First-principles data

Formula & Symmetry & Case & Functional & Result \\
\hline
orthorhombic ZrSi3O8 & Fmm2, no. 42 & -2% uniaxial strain along [001] & DFT (PBE) & d_max from O to its first coordination shell 1.635 Å; average Poisson strain 0.680 % \\
β-NiZn & Pm-3m, no. 221 & -3.6% uniaxial strain along [001] & DFT (PBE) & DOS within ~0.2 eV of E_F 0.511 states/eV per atom; average band velocity magnitude at E_F 5.334 10⁵ m/s \\